LaAu9Bi2 (No. 166) / r2SCAN / reflectance (450 nm): 55 % / reflectance (550 nm): 53 % / reflectance (633 nm): 54 % / reflectance (650 nm): 54 %
Cu2NiAl (P4/mmm) / r2SCAN / reflectance (450 nm): 50 % / reflectance (550 nm): 51 % / reflectance (633 nm): 54 % / reflectance (650 nm): 56 %
La2Ni3RuGe4 (No. 115) / r2SCAN / reflectance (450 nm): 42 % / reflectance (550 nm): 50 % / reflectance (633 nm): 53 % / reflectance (650 nm): 52 %
PtCuAg2 (No. 25) / r2SCAN / reflectance (450 nm): 55 % / reflectance (550 nm): 60 % / reflectance (633 nm): 63 % / reflectance (650 nm): 63 %